Calculations on the (010) face of KNaZnO$_{2}$ [C2/c, no. 15] (9.6 Å thick film) with r²SCAN yield an electron affinity of 0.88 eV.
With optB88-vdW, we obtain for the (010) face of SrCuBiSe$_{3}$ [P2$_{1}$/m, no. 11] (8.2 Å thick film) an electron affinity of 3.62 eV.
With PBEsol, we obtain for the (10$\bar{1}$0) face of Be$_{3}$ZnCd$_{2}$Se$_{3}$Te$_{3}$ [P31m, no. 157] (12.2 Å thick film) an electron affinity of 3.74 eV.
With HISS, we obtain for a 2D sheet of InGeS$_{3}$ [C2/m, no. 12] (2L) an electron affinity of 4.45 eV.
Calculations on the (010) face of NaSr$_{3}$Sb$_{2}$H [Immm, no. 71] (12.2 Å thick film) with r²SCAN yield an electron affinity of 2.18 eV.
Calculations on the (100) surface of RbNa2NiO2 [I4/mmm] (9.3 Å film) with HSE06 yield an electron affinity of 1.53 eV.
Calculations on a 2D sheet of HgHI [P1, no. 1] (1 ML) with PBEsol+D3(BJ) yield an electron affinity of 4.27 eV.
Calculations on the (100) face of Cs$_{3}$AgF$_{4}$ [Immm, no. 71] (4.0 Å thick film) with HISS yield an electron affinity of 0.60 eV.
With r²SCAN, we obtain for the (010) face of M-type GdTaO$_{4}$ [C2/c, no. 15] (5.5 Å thick film) an electron affinity of 3.33 eV.
Calculations on the (11$\bar{2}$0) face of ordered InP$_{0.75}$As$_{0.25}$ [R3m, no. 160] (4.2 Å thick film) with HSE06 yield an electron affinity of 3.34 eV.
With MS1, we obtain for the (100) face of LiO$_{3}$ [Imm2, no. 44] (5.4 Å thick film) an electron affinity of 4.79 eV.
With r²SCAN, we obtain for a 2D sheet of BiSeBr (remark: doubtful) an electron affinity of 4.55 eV.
With PBEsol, we obtain for the (11$\bar{2}$0) face of Mg$_{2}$CdHgSe$_{4}$ [P3m1, no. 156] (4.3 Å thick film) an electron affinity of 3.71 eV.
With r2SCAN+D3(BJ), we obtain for the Se$_\text{S}$ defect (site 2 of 2) in a sheet of W$_{3}$MoS$_{4}$Te$_{4}$ (sublattice concentration 1/12) an electron affinity of 3.86 eV.
With HSE06+D3, we obtain for a 2D sheet of CaBi$_{2}$S$_{4}$ [R$\bar{3}$m, no. 166] (2L) an electron affinity of 4.65 eV.
With HISS, we obtain for the (100) surface of ScCuSSe [C2/m] (6.2 Å film) an electron affinity of 3.42 eV.
Calculations on the (110) face of SnHg$_{3}$Se$_{4}$ [Pmn2$_{1}$, no. 31] (11.4 Å thick film) with SCAN+rVV10 yield an electron affinity of 3.85 eV.
Calculations on the (11-20) surface of Y2ScAlO6 [R-3] (8.2 Å film) with PBEsol yield an electron affinity of 2.40 eV.
Calculations on the (100) face of ordered Si$_{0.5}$Sn$_{0.5}$ [C2, no. 5] (film thickness: 13.2 Å, termination: H) with vdW-DF3-opt1 yield an electron affinity of 3.71 eV.
Calculations on the (010) face of ordered Sc$_{0.6}$Ga$_{0.4}$N [Immm, no. 71] (8.9 Å thick film) with rMS-RPBEl yield an electron affinity of 2.69 eV.
With r²SCAN, we obtain for the (11$\bar{2}$0) face of SrBeAsH [P3m1, no. 156] (4.0 Å thick film) an electron affinity of 2.30 eV.
With BEEF-vdW, we obtain for the (100) face of B$_{2}$NP [P$\bar{4}$m2, no. 115] (13.0 Å thick film) an electron affinity of 4.93 eV.
Calculations on the (100) face of Fr$_{2}$HgF$_{2}$Cl$_{2}$ [I4/mmm, no. 139] (9.9 Å thick film) with HSE06 yield an electron affinity of 2.47 eV.
With r²SCAN, we obtain for the (100) face of YScInN$_{3}$ [P4/nmm, no. 129] (9.9 Å thick film) an electron affinity of 3.08 eV.
Calculations on a sheet of MnPdO4 with HSE06 yield an electron affinity of 5.99 eV.
With LDA, we obtain for a 2D sheet of ZrTeS$_{4}$ [P2/m, no. 10] (2L) an electron affinity of 5.08 eV.
With HISS+SOC, we obtain for the (10$\bar{1}$0) face of KRhSe$_{2}$ [P$\bar{3}$m1, no. 164] (13.2 Å thick film) an electron affinity of 2.86 eV.
With r2SCAN+D4, we obtain for orthorhombic AuCa<sub>2</sub>N(110) surface [Cmcm] (3.4 Å film) an electron affinity of 1.91 eV.
With r2SCAN+D3(BJ)-ATM, we obtain for a 2D sheet of Sc$_{2}$O$_{2}$ClBr [Pmm2, no. 25] (1 ML) (remark: doubtful) an electron affinity of 3.94 eV.
Calculations on the (0001) face of SrAg$_{2}$S$_{2}$ [P$\bar{3}$m1, no. 164] (20.7 Å thick film) with LDA yield an electron affinity of 4.44 eV.
Calculations on the (10-10) surface of Pb2CdSe2Te [P-3m1] (11.1 Å film) with TASK yield an electron affinity of 3.49 eV.
With rev-vdW-DF2, we obtain for a 2D sheet of WMo$_{2}$Se$_{6}$ [Cm, no. 8] (2L) (remark: doubtful) an electron affinity of 4.06 eV.